Computed values

We ran r2SCAN on HSE06 geometries on the vacancy-Hf pair (Vac(Al)–Hf(Al)) in wurtzite aluminium nitride [P63mc] (charge +1, spin 3/2, about Cs symmetry, nucleus: Al with 4 N at 1.85 to 1.89 Å, 3.82 Å from the atom with the most spin, mean of 2 alike) (remark: the ground state is unsure; the isotropic part lacks core polarization) and found that its isotropic component of the aluminum-27 hyperfine interaction is -8.76 MHz and its ²⁷Al anisotropic hyperfine constant b (A∥ = a + 2b) is 0.40 MHz.